Simulation summary

compound  space group  system  theory  remark  result
MgLaIrGe2  I-4m2  +3.6% uniaxial strain along [001]  PET-MAD-S 1.6 (machine-learned potential)  -  strain-induced change in total energy 4.753 meV per atom; axial stress under uniaxial loading (tensile positive) 2.252 GPa
L12 GaPt3  -  shear strain of +6.75% between the [110] and [001] directions  PET-OMat-S (machine-learned potential)  -  strain-induced change in total energy 19.10 meV per atom; shear stress τ 5.932 GPa
Al8Cu3Ru  C222  (010) in-plane biaxial strain of +3.6%  MACE-MPA-0 (machine-learned potential)  -  strain-induced change in total energy 21.22 meV per atom; average in-plane stress (σ_xx + σ_yy)/2 (tensile > 0) 5.742 GPa
W2TaB4  Immm  shear strain of +1.12% between the [100] and [010] directions  PET-MAD-S 1.6 (machine-learned potential)  -  strain-induced change in total energy 0.958 meV per atom; shear stress τ 2.746 GPa
Al2Co2Ti  R3m  -3% axial strain along [0001] at fixed cross-section  EAM (force field)  doubtful: it relaxed to a cell whose proportions differ from the given one's by over 8%  strain-induced change in total energy 7.891 meV per atom; axial stress under uniaxial loading (tensile positive) -5.960 GPa
RhSrNaF6  P312  (0001) in-plane biaxial strain of +2.4%  PBEsol  -  strain-induced change in total energy 3.155 meV per atom; average in-plane stress (σ_xx + σ_yy)/2 (tensile > 0) 1.424 GPa
Cu5Co9  Amm2  (001) plane strained biaxially by +3.6%, remaining dimensions unchanged  SevenNet-0 (machine-learned potential)  -  strain-induced change in total energy 27.70 meV per atom; average in-plane stress (σ_xx + σ_yy)/2 (tensile > 0) 10.18 GPa
silicon-III  -  +1.2% strain applied along the [001] axis  LDA  -  strain-induced change in total energy 1.390 meV per atom; axial stress under uniaxial loading (tensile positive) 2.063 GPa